Calculated properties

crystal & space group & case & functional & remark & result \\
\hline
Pb2O3 & R-3 & - & DD-RSH-CAM+SOC & - & theoretical widest band gap in the vicinity of the Fermi level 2.370 eV; theoretical energy separation between the highest filled and lowest empty states 2.370 eV \\
GaGeSnY$_2$ & P2$_1$/m & Cd$_{Ga}$, site fraction 1/6 & DFT (LDA) & - & density of states within about 0.4 eV of the Fermi energy 0.581 states/eV per atom \\
Hf6In5Sb & Cmmm & - & DFT-PBEsol & - & min. optical phonon freq. at Γ (imag. as negative) 63.86 cm⁻¹ \\
FeIrB & Fdd2 & - & DFT-PBEsol & - & net magnetization 0.77 μ_B/atom \\
As$_4$Cd$_2$Ge & Pnma & Hf$_{Cd}$, site fraction 1/8 & DFT-r2SCAN & - & lattice parameter along the a axis 7.087 Å; cell length b 7.463 Å; unit-cell edge length c 12.91 Å; average nearest-neighbor distance at the 4-coordinate dopant site 2.667 Å; change in average atomic volume -1.880 % \\
GaGeMn & I4/mmm & - & SevenNet-0 (machine-learned potential) & - & mean atomic volume 15.4 Å3/atom \\
Co$_4$IrNb & F$\bar{4}$3m & neutral Ir$_{Co}$, 24 atoms per supercell & DFT-r2SCAN & - & mean radial shift ⟨Δr⟩ of the defect's first neighbours (negative if inward) 0.067 Å; largest displacement of a host atom 0.087 Å \\
BaPdGeSi2 & I4mm & (1 0 0)-oriented surface, 4.4 Å thick film & optPBE-vdW & doubtful & density of states within about 0.2 eV of the Fermi energy 0.534 states/eV per atom \\
Ti2TaMo3 & P4mm & (110) surface, 4.4 Å film & DFT-HSE06 & - & vacuum work function 4.56 eV \\
ordered PbS$_{0.4}$Se$_{0.2}$Te$_{0.4}$ & C2/m & (0 1 0) surface plane, film 8.7 angstroms in thickness & DFT-PBEsol & - & valence band maximum below the vacuum level 4.69 eV \\
AgAu$_4$Cu$_2$Sn$_5$ & P3m1 & neutral V$_{Sn}$ (site 4 of 5), 36-atom host supercell, chemical potentials taken from the elemental phases & optPBE-vdW & doubtful: it includes the strain energy of another functional's geometry & defect formation enthalpy ΔH$_f$ 0.66 eV \\
TiTa2W2Mo4 & C2/m & (100) surface, 12.8 Å film & vdW-DF3-opt2 & - & density of states within about 0.2 eV of the Fermi energy 0.780 states/eV per atom \\